Calculated properties

2H-MoTe2:Sb (P63/mmc, [Sb] = 2.6×10²⁰ cm⁻³, 1% of Te sites), non-SOC calculation, bulk layered phase, ordered array of charge-neutral dopants, undoped lattice constants from r2SCAN+rVV10
functional: r²SCAN on r²SCAN+rVV10 geometries
remark: the same calculation in HSE06 missed its lab check; the sampled k-points may miss some valleys
m*_h,opt of the undoped host at matched carrier density with jellium compensation: 1.31 m_0
unscreened plasmon energy of the undoped host at matched hole density in a homogeneous neutralizing background: 0.523 eV